DFT results

Task: estimate the r²SCAN+SOC result for Sn substituting for Zr in K2ZrTaO6 (Fm-3m) (1 in 4).
Answer: electronic density of states near the Fermi level (within about 0.4 eV) 0.484 states/eV per atom

Task: estimate the PBEsol+D3 result for tetragonal Hg2MgTe5Zn2 (100) (No. 119) (4.5 Å slab).
Answer: electron affinity χ 3.32 eV

Q: What does DFT-PBEsol give for tetragonal Ti2ZnZr3 (No. 123) (remark: without LO-TO splitting)?
A: The maximum zone-center phonon frequency (no LO-TO splitting) is 230 cm-1.

Task: estimate the DFT-r2SCAN result for LaPt2B (P3212).
Answer: electronic density of states near the Fermi level (within about 0.4 eV) 0.298 states/eV per atom

Q: What does r²SCAN-L give for Cd replacing Sc (Cd_Sc) in cubic AuSc (No. 221) (1 of 16 replaced)?
A: The electronic density of states near the Fermi level (within about 0.4 eV) is 0.743 states/eV per atom.

Task: estimate the DFT-HSE06 result for the neutral He interstitial (He_i) in monoclinic AsBr2Ca4P (No. 10) (calculated in a cell of 32 atoms).
Answer: calculated widest gap in the density of states around EF 2.248 eV and calculated E_gap (HOMO-LUMO) 2.248 eV

Task: estimate the DFT-PBEsol result for tetragonal CoPt (110) (No. 141) (9.2 Å slab).
Answer: surface energy 2.49 J m-2

Q: What does DFT-HSE06 give for tetragonal Al4PtRh3 (110) (No. 123) (6.2 Å slab) (remark: doubtful: it includes the strain energy of another functional's geometry)?
A: The surface energy is 1.91 J m-2.

Q: What does DFT-r2SCAN give for orthorhombic Al3Ga2P3Sb2 (010) (No. 44) (10.1 Å slab)?
A: The IP is 4.93 eV.

Q: What does BEEF-vdW give for monoclinic AlCdCuS3 (010) (No. 8) (5.7 Å slab)?
A: The calculated energy gap is 1.34 eV.

Task: estimate the r²SCAN+rVV10 result for rhombohedral Co4Rh3 (11-20) (No. 166) (6.5 Å slab).
Answer: electronic density of states near the Fermi level (within about 0.2 eV) 0.870 states/eV per atom and maximum local spin moment 2.217 Bohr magnetons

Q: What does DFT-r2SCAN give for orthorhombic Sb2ScY (No. 59)?
A: The V/N is 27.7 Å3/atom.